{"compound": "CuAg3Co3Ni", "space_group": "P-4m2, tetragonal", "method": "LAK", "density of states within about 0.2 eV of the Fermi level [states/eV per atom]": 0.709, "spin polarisation near the Fermi level [%]": -68.34, "largest spin moment on one atom [μB]": 2.051}